Calculated properties

- orthorhombic Ca-Cu-Ag compound Ca2CuAg (space group No. 38): DFT-r2SCAN plasma frequency 4.95 eV, rms Fermi velocity 6.45 ×10⁵ m/s, resistivity times mean free path 14.1 ×10⁻¹⁶ Ω m², lowest plasma frequency 4.24 eV, highest plasma frequency 5.97 eV, resistivity times mean free path along best axis 10.3 ×10⁻¹⁶ Ω m²
- monoclinic Sr8PtAu2N (strontium platinum gold nitride) (space group No. 10): DFT-r2SCAN plasma frequency 2.07 eV, rms Fermi velocity 3.42 ×10⁵ m/s, resistivity times mean free path 41.8 ×10⁻¹⁶ Ω m², lowest plasma frequency 1.90 eV, highest plasma frequency 2.15 eV, resistivity times mean free path along best axis 37.2 ×10⁻¹⁶ Ω m²
- tetragonal Ni2AlSi (nickel aluminum silicide) (space group No. 123): DFT-r2SCAN plasma frequency 6.30 eV, rms Fermi velocity 8.59 ×10⁵ m/s, resistivity times mean free path 10.8 ×10⁻¹⁶ Ω m², lowest plasma frequency 5.34 eV, highest plasma frequency 6.72 eV, resistivity times mean free path along best axis 9.41 ×10⁻¹⁶ Ω m²
- Y2AsO (space group Pmmn): DFT-r2SCAN plasma frequency 2.23 eV, rms Fermi velocity 3.50 ×10⁵ m/s, resistivity times mean free path 36.4 ×10⁻¹⁶ Ω m², lowest plasma frequency 0.26 eV, highest plasma frequency 3.25 eV, resistivity times mean free path along best axis 16.8 ×10⁻¹⁶ Ω m²